Simulation summary

According to LC-ωPBE, titanium platinum lead silicide (Ti4Pt4Pb3Si) (space group Pmm2, orthorhombic) has a computed lowest direct bandgap of 5.089 eV.
According to DFT (PBEsol), MoNa3O3F3 (space group R3, rhombohedral) (-3% (0001) biaxial strain) has a computed energy gap of 4.0 eV.
At the r²SCAN+D3(BJ) level, indium gallium telluride (InGaTe3) (space group Cmc2_1, orthorhombic) (remark: without LO-TO splitting) shows a highest optical phonon frequency at Γ of 231 cm⁻¹.
At the optB88-vdW level, InCdTlI2Br4 (space group C2, monoclinic) shows an atomic volume of 37 Å³/atom.
At the DFT (PBEsol) level, potassium zinc phosphide (KZnP) (space group P4/nmm, tetragonal) shows a minimum optical phonon frequency ω_min at the Γ point (imaginary modes negative) of 85.52 cm⁻¹, a Tr(κ_L)/3 at 300 K of 4.085 W m-1 K-1 and an orientation-averaged phonon thermal conductivity at 300 K for isotopically pure material of 4.145 W m-1 K-1.
At the OFR2 level, WNbS2TeSe (space group Pm) shows a near-Fermi-level density of states (DOS, window half-width ≈ 0.4 eV) of 0.404 states/eV per atom.
According to HSE06+D3(BJ), AsS2 (space group C2/m, monoclinic) has a computed energy gap of 1.4 eV.
At the r2SCAN meta-GGA level, WZrC2 (space group P-6) shows an E_form of -0.1 eV per atom.
At the DFT (PBEsol) level, AlBN2 (space group P-4m2, tetragonal) (+1% (001) biaxial strain) shows a computed energy gap of 2.5 eV.
According to DFT-LDA, ordered CsNa1.5Li0.5Sb0.5As0.5 (space group Pm, monoclinic) has an E_form of -0.5 eV per atom.
According to DFT (PBEsol), Cd6S3Se2Te (space group P31m, trigonal) has an E_form of -0.6 eV per atom.
According to r2SCAN meta-GGA, LiC2S2 (space group C2/m) has a conduction-band effective mass of 0.78 mₑ.
At the r²SCAN+SOC level, Cs2NaZnF6 (space group Fm-3m) (remark: doubtful: the average over energy may be far from the value at the Fermi level itself, and can even change the other way) shows a near-Fermi-level density of states (DOS, window half-width ≈ 0.2 eV) of 0.919 states/eV per atom.
At the DFT (PBEsol) level, barium lead tin oxide (Ba3PbSn2O9) (space group P-3m1, trigonal) shows an E_form of -2.1 eV per atom.
According to HSE06 hybrid DFT, Cr2Ni (space group Fd-3m) has an atomic volume of 11 Å³/atom.
According to HSE06 hybrid DFT, Co2NiAl (space group P4/mmm) (-2% uniaxial strain along [110]) (remark: without LO-TO splitting) has a highest optical phonon frequency at Γ of 349 cm⁻¹.